Calculated properties

- amorphous form of InGaZnO4, O atom (bonded to 2 In, 1 Ga and 1 Zn; 3.96 Å from the defect) at interstitial H (charge -1; as H on metal; nearest metals In at 1.9 Å, In at 1.9 Å, Ga at 2.8 Å, Ga at 2.8 Å and Zn at 3.2 Å): LAK on r²SCAN geometries (remark: such values missed their lab check; a learned potential made the glass; usually not the lowest form at this charge; includes a lasting rearrangement of the glass) ¹⁷O C_Q -3.32 MHz